First-principles data

corundum (Al2O3), C_Al defect, charge +2, spin 1/2, about C1 symmetry, nucleus: Al with 6 O at 1.85 to 1.97 Å, 3.36 Å from the atom with the most spin / r2SCAN on HSE06 geometries (remark: the isotropic part lacks core polarization) / isotropic ²⁷Al hyperfine coupling a: -6.23 MHz / axial ²⁷Al hyperfine coupling b (A∥ = a + 2b): 0.47 MHz